Computed values

| formula | symmetry | case | method | volume [Å³/atom] |
|---|---|---|---|---|
| monoclinic Mg2O8V3 | C2/m | (001) plane strained biaxially by +3% | MACE-MPA-0 (machine-learned potential) | 11 |